Calculated properties

crystal, space group, functional, interband contribution to ε_2 at 3 eV, interband contribution to ε_2 at 5 eV
LiAu2Zn2, C2/m, DFT (r2SCAN), 7.9, 3.8